A neutral P monovacancy in Al2NP [P3m1] (-2% biaxial epitaxial strain on (0001) (ordered-phase indexing), 36-atom simulation cell, elemental phases as reference) was studied in PBE+D3 (remark: doubtful: it includes the strain energy of another functional's geometry), where its defect formation enthalpy ΔHf equals 0.92 eV.
Within PET-OMat-S (machine-learned potential), a neutral Ta monovacancy (site 1 of 2) in LiNaO6Ta2 [R3] (40-atom cell, chemical potentials of the pure elements) is found to have a defect formation enthalpy ΔHf of 17.03 eV.
A neutral C vacancy in Ti4InAlC2 [P-6m2] (32-atom cell, from the pure elements) was studied in PBE+rVV10L (remark: doubtful: it includes the strain energy of another functional's geometry), where its defect formation enthalpy ΔHf equals 3.09 eV.
Within MACE-MPA-0+D3(BJ) (machine-learned potential), a neutral S vacancy (site 4 of 4) in WMoS2Se2 [P3m1] (36-atom cell, from the pure elements) is found to have a defect formation enthalpy ΔHf of 3.67 eV.
A neutral Sr monovacancy in cubic O3SrTi (40-atom cell, chemical potentials of the pure elements) was studied in vdW-DF-cx (remark: doubtful: it includes the strain energy of another functional's geometry), where its defect formation enthalpy ΔHf equals 9.13 eV.
Within PBE, a neutral Al monovacancy in AlInP2 [Pmc2_1] (32-atom cell, chemical potentials of the pure elements) (remark: doubtful: it includes the strain energy of another functional's geometry) is found to have a defect formation enthalpy ΔHf of 4.78 eV.
Within SevenNet-l3i5 (machine-learned potential), a neutral F interstitial in AlF6Ga [R-3] (32-atom cell, chemical potentials of the pure elements) is found to have a defect formation enthalpy ΔHf of 1.56 eV.
Within PBE, a neutral N monovacancy (next to 1 Al and 3 Ga) in AlGaN2 [P3m1] (36-atom cell, chemical potentials of the pure elements) is found to have a defect formation enthalpy ΔHf of 4.01 eV.
Within PBE, a neutral Ni interstitial in NiSiV [F-43m] (24-atom cell, chemical potentials of the pure elements) (remark: doubtful: it includes the strain energy of another functional's geometry) is found to have a defect formation enthalpy ΔHf of 0.07 eV.
A neutral Zr-on-Nb antisite in ZrNb3B8 [P6/mmm] (24-atom cell, from the pure elements) was studied in r2SCAN, where its defect formation enthalpy ΔHf equals -0.90 eV.
A neutral Ga-on-As antisite defect (next to 4 In) in AsGaIn2Sb2 [Pm] (24-atom cell, chemical potentials of the pure elements) was studied in PET-OMat-S+D3(BJ) (machine-learned potential), where its defect formation enthalpy ΔHf equals 1.48 eV.
Within SevenNet-l3i5 (machine-learned potential), a neutral Ni-on-Te antisite defect in NiTe2 [Pa-3] (24-atom supercell, Te-rich conditions) is found to have a defect formation enthalpy ΔHf of 2.06 eV.
Within PET-OMat-S (machine-learned potential), a neutral N monovacancy (site 1 of 4) in AlInN6Sc4 [Cmmm] (24-atom cell, chemical potentials of the pure elements) is found to have a defect formation enthalpy ΔHf of 1.80 eV.
Within r2SCAN+rVV10, a neutral S monovacancy in Al2SSe [P-6m2] (32-atom cell, chemical potentials of the pure elements) (remark: doubtful: it includes the strain energy of another functional's geometry) is found to have a defect formation enthalpy ΔHf of 4.31 eV.
A neutral Mg-on-Zn antisite defect in MgO2Zn [P3m1] (36-atom cell, chemical potentials of the pure elements) was studied in r2SCAN (remark: doubtful: it includes the strain energy of another functional's geometry), where its defect formation enthalpy ΔHf equals -2.53 eV.
A neutral O monovacancy in ilmenite-type GeMgO3 (40-atom cell, chemical potentials of the pure elements) was studied in SevenNet-l3i5 (machine-learned potential), where its defect formation enthalpy ΔHf equals 4.97 eV.
Within LDA, a neutral P monovacancy (next to 4 In) in GaInP2 [P3m1] (32-atom cell, chemical potentials of the pure elements) is found to have a defect formation enthalpy ΔHf of 2.10 eV.
Within PBE+D3(BJ), a neutral B vacancy in BC2As [Pmm2] (under +1% of biaxial strain in the (100) plane, 32-atom cell, from the pure elements) (remark: doubtful: it includes the strain energy of another functional's geometry) is found to have a defect formation enthalpy ΔHf of 1.19 eV.
A neutral N monovacancy (site 1 of 4) in GaIn3N4 [R3m] (32-atom cell, chemical potentials of the pure elements) was studied in r2SCAN+D3(BJ), where its defect formation enthalpy ΔHf equals 1.75 eV.
Within PBEsol, a neutral Li vacancy in Li2VO2 [C2/m] (30-atom cell, from the pure elements) (remark: doubtful: the cells may differ in a second way, such as a distortion that only some of them made, so their differences needn't come from the stated change) is found to have a defect formation enthalpy ΔHf of -0.56 eV.
Within PBE, a neutral Li-on-Mg antisite defect in H3LiMg [R3c] (70-atom cell, chemical potentials of the pure elements) is found to have a defect formation enthalpy ΔHf of 2.27 eV.
Within PET-OMat-S (machine-learned potential), a neutral Ru monovacancy in laurite (RuS2) (24-atom supercell, Ru-rich conditions) is found to have a defect formation enthalpy ΔHf of 2.45 eV.
Within PBEsol, a neutral Ge monovacancy (site 2 of 3) in Ge3N8Si3 [Pm] (28-atom cell, chemical potentials of the pure elements) is found to have a defect formation enthalpy ΔHf of 9.28 eV.
A neutral Hf monovacancy in HfNbS6Sn [P3m1] (36-atom cell, chemical potentials of the pure elements) was studied in PBE+D3(BJ), where its defect formation enthalpy ΔHf equals 8.90 eV.
A neutral C monovacancy in anti-CdI2-type CTa2 (27-atom supercell, C-rich conditions) was studied in LDA (remark: doubtful: it includes the strain energy of another functional's geometry), where its defect formation enthalpy ΔHf equals 3.24 eV.
Within PBEsol, a neutral Ti-on-Ba antisite defect in Ba2MoO6Ti [P4/mmm] (30-atom cell, chemical potentials of the pure elements) is found to have a defect formation enthalpy ΔHf of 3.42 eV.
A neutral Nb interstitial in LaNb2O8Y [C2] (24-atom cell, chemical potentials of the pure elements) was studied in r2SCAN, where its defect formation enthalpy ΔHf equals 2.79 eV.
A neutral Cu interstitial defect in C3GeSi3Sn [P3m1] (32-atom cell, chemical potentials of the pure elements) was studied in SevenNet-l3i5 (machine-learned potential), where its defect formation enthalpy ΔHf equals 0.43 eV.
A neutral In-on-P antisite defect (site 3 of 5) in AlGa3InP5 [R3m] (40-atom cell, chemical potentials of the pure elements) was studied in PET-OMat-S (machine-learned potential), where its defect formation enthalpy ΔHf equals 3.41 eV.
A neutral Al monovacancy (site 4 of 7) in Al13Os4 [P-1] (34-atom supercell, Os-rich conditions) was studied in PBE, where its defect formation enthalpy ΔHf equals 0.79 eV.
A neutral P-on-N antisite (next to 1 Al) in InAl2N2P [P3m1] (24-atom cell, from the pure elements) was studied in LAK (remark: doubtful: it includes the strain energy of another functional's geometry), where its defect formation enthalpy ΔHf equals 2.27 eV.
Within PBEsol, a neutral Hf monovacancy in HfMoN2 [P-6m2] (32-atom cell, chemical potentials of the pure elements) is found to have a defect formation enthalpy ΔHf of 3.50 eV.